Calculated properties

r2SCAN meta-GGA predicts that orthorhombic Nb-Ni-Ga compound Nb₁₂NiGa₃ (Pmmm, orthorhombic) has an electric field gradient (EFG) V_zz at nickel nuclei of 0.01 ×10²¹ V/m². r2SCAN+rVV10 predicts that Rb4TlO3 (Cc) has an E above hull of 84 meV/atom, a crystal binding energy relative to isolated atoms of 2.90 eV per atom, a volumetric mass density of 4.94 g/cc and a ΔE_f with SOC of -1.122 eV per atom.